DFT results

WSe2 (space group R-3m) / HSE / calculated band gap: 0.00 eV [experiment: WSe2 (phase not stated): band gap 1.2 eV (multilayer, approximate)]
Cs2HfF4Br2 (space group C2/m), +2% biaxial strain in the (001) plane / DFT-LDA / calculated band gap: 4.65 eV
CuPdPtRu (space group F4̄3m, cubic), in the unit cell of FePtPdCu / HSE / calculated band gap: 0.00 eV
NiCo₃Zr₂ (space group R3̄m, rhombohedral) / optB88-vdW / calculated band gap: 0.00 eV
As₂NbTe₃ (space group P3̄m1, trigonal) / MS0 / calculated band gap: 0.00 eV
Zn₄HgSeTe₄ (space group Cm, monoclinic), 3 GPa / CAM-B3LYP / calculated band gap: 4.38 eV
Nb₂TiWO₈ (space group Cm, monoclinic) / HSE / calculated band gap: 0.00 eV
TaCs₂OBr₅ (space group I4mm, tetragonal) / rSCAN / calculated band gap: 1.99 eV
GaCoFe (space group P6₃/mmc, hexagonal) / DFT-LDA / calculated band gap: 0.00 eV
AlMn₃Ti₂ (space group Cmmm, orthorhombic) / PBEsol+DMFT / calculated band gap: 0.00 eV
La3Cu2Ge4 (space group C2/m) / GGA-PBEsol / calculated band gap: 0.00 eV
VZrInAl (space group P4mm) / HSE / calculated band gap: 0.00 eV
Pt₃MnY₂Si₄ (space group P4̄m2, tetragonal) / r2SCAN+rVV10 / calculated band gap: 0.00 eV
BiCa₃ClBr₂ (space group P4/mmm, tetragonal) / DD-r2SCANH / calculated band gap: 3.09 eV
MgV2O2F8 (space group C2/m), -1% biaxial strain in the (001) plane / CAM-B3LYP / calculated band gap: 8.86 eV
In₆NP₄As (space group P3m1, trigonal) / sX-LDA / calculated band gap: 0.00 eV